DFT results

- ScZr2Bi in Cmcm, (001) surface, 8.5 Å film: PET-OMAD-S (machine-learned potential) E_surf 1.4 J/m^2
- orthorhombic CaSr₂P₄ in Fdd2, (010) surface, 4.3 Å thick film: DFT-LDA ionization potential (IP) 3.4 eV
- monoclinic Ga₂MgSe₃Te in C2: r²SCAN CBM effective mass 0.23 m₀
- cubic ScNaCs₂H₆ in Fm3̄m, (110) surface, 12.5 Å thick film: rSCAN ionization potential (IP) 5.1 eV
- tetragonal Rb₄OBr₂ in I4/mmm, (100) surface, 8.1 Å thick film: r²SCAN ionization potential (IP) 2.2 eV
- hexagonal Fe₂BaH₆ in P6/mmm, (101̄1) surface, 9.2 Å thick film: r²SCAN film thickness (nucleus to nucleus) 8.379 Å, min. internuclear distance 1.669 Å
- monoclinic La₂Se₃ (dilanthanum triselenide) in P2₁/m, (100) surface, 8.2 Å thick film: PET-MAD-S 1.6 (machine-learned potential) E_surf 0.5 J/m^2
- TaMoTe4, I substituting for Te (site 2 of 4) in a sheet, 1 in 24: GGA-PBEsol mean density of states in a window of roughly ±0.4 eV centred on E_F 0.369 states/eV per atom
- orthorhombic Y₃GeC in Cmcm, (100) surface, 7.4 Å thick film: r²SCAN (remark: doubtful: the cells may differ in a second way, such as a distortion that only some of them made, so their differences needn't come from the stated change) vacuum work function 2.7 eV
- tetragonal ZnPdLaGe₂ in I4̄m2: r²SCAN mean density of states in a window of roughly ±0.4 eV centred on E_F 0.245 states/eV per atom
- rhombohedral Sr₂BaSi₃O₉ in R3m: r2SCANh calculated E_gap 6.0 eV
- tetragonal Rh₄Cr in I4/m: SevenNet-l3i5 (machine-learned potential) cell volume per atom 14 Å^3/atom
- V3CrAl5 in Imm2: GGA-PBEsol cell volume per atom 14 Å^3/atom
- monoclinic BeMg₅S₃Te₃ in Cm: AK13 median energy of optical transitions 7.206 eV
- tetragonal CuNiMg₄ in P4/mcc, (101) surface, 8.0 Å thick film: HSE calculated E_gap 0.0 eV
- KAsH in P1: r²SCAN (remark: doubtful) harmonic mean of the directional hole effective masses 1.497 m₀